Computed values

Task: estimate the HSE06 ΔSCF on r2SCAN geometries result for an In atom (neighbours O at 2.14, 2.17, 2.19, 2.24, 2.25 and 2.36 Å; nearest metal In at 3.13 Å; 2.77 Å from the defect) at interstitial H (charge +1; as a hydroxyl; nearest metals Zn at 2.3 Å, Zn at 2.4 Å, In at 2.4 Å, Zn at 2.4 Å and In at 2.8 Å) in a-InZnO (In:Zn = 1:2) (remark: not checked against measurements; a learned potential made the glass; without the cell's charged background, about 0.2 eV higher per unit of positive charge).
Answer: core-level In 3d binding-energy shift (relative to its element's mean in the defect-free film) 0.32 eV

Q: What does RPBE//rev-vdW-DF2 give for the elementary step SiH2N(CH3)2* + * → N(CH3)2* + SiH2* on Si-terminated TiSi2(111) in the C54 phase?
A: The activation barrier from the adsorbed reactant is 0.59 eV.

Q: What does RPBE on r2SCAN geometries give for Cu diffusion via vacancies in cubic Al3Sc intermetallic (space group Pm-3m, #221) (substitutional on the Al site, paired with V_Al) (remark: the same calculation in r2SCAN missed its lab check)?
A: The activation energy of diffusion at a fixed vacancy concentration is 1.07 eV.

Q: What does DD-r2SCAN give for a substitutional Cu impurity at the Hf site in monoclinic HfZrO4 (hafnium zirconium oxide) (space group Pc, #7) (overall spin moment 3 μB when the defect charge is +2, 4 μB when it is +1, metastable arrangement when it is +1) (remark: the same atoms are lower as another defect; one charge is never the lowest (negative U))?
A: The transition level above valence band (+2/+1) is 1.15 eV and the transition level below conduction band (+2/+1) is 5.18 eV.

Task: estimate the HSE06 result for F_N in the TiN(001)–m-HfO2(010)–TiN(001) capacitor stack (interface 1, first electrode layer from the oxide, 5 titanium neighbours, N = 9.4×10¹³ cm⁻²) (remark: one site in one model).
Answer: Bader charge of the F atom -0.89 e

Task: estimate the HSE06 result for Zn on Si's site next to interstitial Na in diamond cubic Si (space group Fd-3m) (in its lowest form at each charge).
Answer: transition level above the valence band top at a hydrostatic volume change of -1.5% (0/-1) 0.292 eV, transition level above the valence band top at a hydrostatic volume change of +1.5% (0/-1) 0.315 eV, transition level above the valence band top at -2% biaxial strain in the (001) plane in the most favourable orientation (0/-1) 0.249 eV, transition level above the valence band top at +2% biaxial strain in the (001) plane in the most favourable orientation (0/-1) 0.197 eV, transition level above the valence band top at -1% strain under uniaxial stress along [110] in the most favourable orientation (0/-1) 0.261 eV and transition level above the valence band top at +1% strain under uniaxial stress along [110] in the most favourable orientation (0/-1) 0.288 eV

Q: What does r2SCAN give for a H interstitial defect in zinc-blende AlAs (space group F-43m, #216) (charge +1, Cs but nearly C3v symmetry, local vibrational mode: the 3rd highest of 6) (remark: less sure, as it changed much in a smaller cell; may lie within the host's longitudinal optical band)?
A: The isotope shift of the harmonic wavenumber (D in place of the defect's H) is -8.7 cm-1 and the harmonic H/D wavenumber ratio (D in place of the defect's H) is 1.021.

Q: What does PBEsol give for tetragonal (P42/nmc) HfO2 with Y on 6.25% of the cation sites, Gd on 6.25% of the cation sites and compensating vacancies on 3.12% of the O sites (stress-free, one quasi-random Hf28Y2Gd2O62 cell) (remark: the same calculation in r2SCAN+rVV10 missed its lab check; the tetragonal cell is distorted, and is tetragonal only on average)?
A: The mean static permittivity (at fixed strain) is 30.0, the lowest principal static permittivity (at fixed strain) is 27.5, the middle principal static permittivity (at fixed strain) is 30.3 and the highest principal static permittivity (at fixed strain) is 32.3.